Q: What does r2SCAN give for F on S's site in zinc-blende ZnS in F-43m?
A: The Bader charge of the F atom in charge state +1 is -0.79 e and the Bader charge of the F atom in charge state -1 is -0.83 e.